Calculated properties

Task: estimate the transition-state theory on optB88-vdW//r²SCAN+rVV10 result for 1-octanethiol adsorbed on clean (100)-oriented TiN surface (1.78 nm² supercell) (remark: not checked against measurements).
Answer: Ea(molecular desorption, 250 °C) in the Arrhenius rate law 1.50 eV, lg(k_des/s⁻¹), molecular desorption, T = 150 °C 1.6, lg(k_des/s⁻¹), molecular desorption, T = 250 °C 5.1, lg(k_des/s⁻¹), molecular desorption, T = 350 °C 7.4 and lg(k_des/s⁻¹), molecular desorption, T = 450 °C 9.0

Q: What does transition-state theory on optB88-vdW//r²SCAN+rVV10 give for MoCl5 adsorbed on a full inhibitor layer of 2,2,6,6-tetramethyl-3,5-heptanedione (enol) (bound by Hthd + OH* → C11H19O2* + H2O; 1.4 per nm²), less one molecule per cell, on a-SiO₂ with an OH site density of 4.1 sites/nm² (1.45 nm² supercell) (remark: not checked against measurements; one patch of a glass that a learned potential made; the slab has a lower form; with estimated vibrations)?
A: The Ea(molecular desorption, 400 °C) in the Arrhenius rate law is 1.29 eV, the lg(k_des/s⁻¹), molecular desorption, T = 250 °C is 5.1, the lg(k_des/s⁻¹), molecular desorption, T = 400 °C is 7.9 and the lg(k_des/s⁻¹), molecular desorption, T = 550 °C is 9.7.

Q: What does transition-state theory on optB88-vdW//r²SCAN+rVV10 give for PH3 adsorbed on amorphous Si3N4 with 4.3 NH2 and 4.3 NH per nm² (1.16 nm² cell) (remark: not checked against measurements; one patch of a glass that a learned potential made; the slab has a lower form)?
A: The Ea(molecular desorption, 250 °C) in the Arrhenius rate law is 0.28 eV, the lg(k_des/s⁻¹), molecular desorption, T = 150 °C is 11.5, the lg(k_des/s⁻¹), molecular desorption, T = 250 °C is 12.2, the lg(k_des/s⁻¹), molecular desorption, T = 350 °C is 12.6 and the lg(k_des/s⁻¹), molecular desorption, T = 450 °C is 12.9.

Q: What does transition-state theory on ωB97M-V//r²SCAN+rVV10 give for bis(ethylcyclopentadienyl)ruthenium adsorbed on a full inhibitor layer of ethanol (bound by EtOH + OH* → C2H5O* + H2O; 5.9 per nm²) on a-HfO₂ with an OH site density of 6.7 sites/nm² (1.19 nm² supercell) (remark: not checked against measurements; one patch of a glass that a learned potential made; with estimated vibrations)?
A: The Ea(molecular desorption, 250 °C) in the Arrhenius rate law is 0.80 eV, the lg(k_des/s⁻¹), molecular desorption, T = 150 °C is 8.6, the lg(k_des/s⁻¹), molecular desorption, T = 250 °C is 10.5 and the lg(k_des/s⁻¹), molecular desorption, T = 350 °C is 11.7.